Computed values

Within hybrid DFT (HSE06), a Cd(Si) center in Si (charge -1, spin 1/2, about Cs symmetry, nucleus: Si with 4 Si at 2.35 to 2.36 Å, 3.72 Å from the atom with the most spin) (remark: sensitive to the k-mesh; the isotropic part lacks core polarization) is found to have an isotropic hyperfine constant a(²⁹Si) of -18.9 MHz and a silicon-29 dipolar hyperfine coupling constant (A∥ − A_iso)/2 of -4.40 MHz.